According to r2SCAN with HSE06 band edges, a substitutional Ta impurity at the Pb site (Ta_Pb) in Pb2ZrTiO6 (lead zirconate titanate 50/50) (R3m) (3a site at (0, 0, 0)) (remark: further charges may be stable) has a no. of unpaired e⁻ (charge +3) of 0.00, a no. of unpaired e⁻ (charge +2) of 1 and a no. of unpaired e⁻ (charge +1) of 0.00.
According to r2SCAN+rVV10 with HSE06 band edges, a H monovacancy (V_H) in C4H4CaO6 (anhydrous calcium tartrate) (C2/c) (8f lattice site located at 0.23, 0.22, 0.89) has a no. of unpaired e⁻ (charge +1) of 0.00, a no. of unpaired e⁻ (charge 0) of 1 and a no. of unpaired e⁻ (charge -1) of 0.00.
At the r2SCAN with HSE06 band edges level, a native N interstitial (N_i) in MgZn2N2 (P-3m1) shows a no. of unpaired e⁻ (charge +2) of 1 and a no. of unpaired e⁻ (charge 0) of 1.
According to r2SCAN with HSE06 band edges, a substitutional Mn impurity at the Ga site (Mn_Ga) in NaGaO2 (sodium metagallate) (Pna2_1) has a no. of unpaired e⁻ (charge +2) of 2, a no. of unpaired e⁻ (charge +1) of 3, a no. of unpaired e⁻ (charge 0) of 4 and a no. of unpaired e⁻ (charge -1) of 5.
At the r2SCAN+rVV10 with HSE06 band edges level, a S monovacancy (V_S) in Ag3NbSe2S2 (Cmm2) shows a no. of unpaired e⁻ (charge 0) of 0.00 and a no. of unpaired e⁻ (charge -1) of 1.
According to r2SCAN+rVV10 with HSE06 band edges, a Ga monovacancy (V_Ga) in chalcopyrite Ga2SbAs has a no. of unpaired e⁻ (charge -2) of 1 and a no. of unpaired e⁻ (charge -3) of 0.00.
According to r2SCAN with HSE06 band edges, a substitutional Cr impurity at the Cu site (Cr_Cu) in SrCuSeF (P4/nmm) has a no. of unpaired e⁻ (charge +1) of 4 and a no. of unpaired e⁻ (charge 0) of 5.
At the r2SCAN+rVV10 with HSE06 band edges level, Ni on Pa's site in RbPaS3 (Pm-3m) shows a no. of unpaired e⁻ (charge -3) of 2.
According to r2SCAN+rVV10 with HSE06 band edges, a substitutional Ni impurity at the In site (Ni_In) in zinc-blende indium monophosphide has a no. of unpaired e⁻ (charge 0) of 3 and a no. of unpaired e⁻ (charge -1) of 2.
According to r2SCAN with HSE06 band edges, a native Ba interstitial (Ba_i) in BaZnP2O7 (barium zinc diphosphate) (P-1) (remark: further charges may be stable) has a no. of unpaired e⁻ (charge +2) of 0.00, a no. of unpaired e⁻ (charge +1) of 1 and a no. of unpaired e⁻ (charge 0) of 0.00.
At the r2SCAN with HSE06 band edges level, a Sn monovacancy (V_Sn) in wurtzstannite copper zinc tin sulphide (remark: further charges may be stable) shows a no. of unpaired e⁻ (charge +2) of 0.00, a no. of unpaired e⁻ (charge +1) of 1, a no. of unpaired e⁻ (charge 0) of 0.00 and a no. of unpaired e⁻ (charge -2) of 2.
According to r2SCAN+rVV10 with HSE06 band edges, a Ca monovacancy (V_Ca) in SrCa3Te4 (Cmmm) (Wyckoff position 4f (0.25, 0.25, 0.5)) has a no. of unpaired e⁻ (charge -1) of 1 and a no. of unpaired e⁻ (charge -2) of 0.00.
At the r2SCAN with HSE06 band edges level, La on the Ga site (La_Ga) in La2GaN3 (C2/c) shows a no. of unpaired e⁻ (charge +2) of 0.00, a no. of unpaired e⁻ (charge +1) of 1, a no. of unpaired e⁻ (charge 0) of 0.00 and a no. of unpaired e⁻ (charge -2) of 0.00.
According to r2SCAN with HSE06 band edges, a Mg monovacancy (V_Mg) in MgGeTeO6 (P-31c) has a no. of unpaired e⁻ (charge -1) of 1 and a no. of unpaired e⁻ (charge -2) of 0.00.
According to r2SCAN with HSE06 band edges, a Bi monovacancy (V_Bi) in Y3BiO7 (P-1) (crystallographic site 1b, atomic coordinates (0, 0, 0.5)) has a no. of unpaired e⁻ (charge +3) of 0.00, a no. of unpaired e⁻ (charge +2) of 1, a no. of unpaired e⁻ (charge +1) of 0.00, a no. of unpaired e⁻ (charge -1) of 2, a no. of unpaired e⁻ (charge -2) of 1 and a no. of unpaired e⁻ (charge -5) of 0.00.
According to r2SCAN+rVV10 with HSE06 band edges, interstitial H (H_i) in αII-oxovanadium(V) phosphate (remark: further charges may be stable) has a no. of unpaired e⁻ (charge +1) of 0.00 and a no. of unpaired e⁻ (charge 0) of 1.